DFT results

Q: What does r2SCAN meta-GGA give for Li3SnC2 [Imm2]?
A: The calculated direct band gap is 0.974 eV.

Task: estimate the DFT (PBE) result for a sheet of ZrAsBr (+1% biaxial strain in its plane).
Answer: mean NN distance 2.716 angstrom, geometric thickness (center to center of the outermost atoms) 3.223 angstrom, shortest Zr–neighbor distance in the first coordination shell 2.618 angstrom and largest Zr–ligand distance in the first coordination shell 2.911 angstrom